Computed values

When the CoGeLaN (100) surface [P4/nmm] (5.7 Å thick) is calculated with r2SCAN+rVV10, the work function Φ is 2.83 eV.

When the Ag<sub>4</sub>CaZn<sub>2</sub> (100) surface [I4/mmm] (10.4 Å thick) is calculated with r2SCAN+rVV10, the work function Φ is 4.06 eV.

When the Nb<sub>5</sub>RhTa<sub>4</sub> (101) surface [P4/mmm] (9.6 Å thick) is calculated with r2SCAN+rVV10, the work function Φ is 3.73 eV.

We ran HSE12s on the Au<sub>4</sub>Bi<sub>3</sub>Sn<sub>2</sub> (010) surface [C2/m] (8.4 Å thick) and found that its work function Φ is 4.44 eV.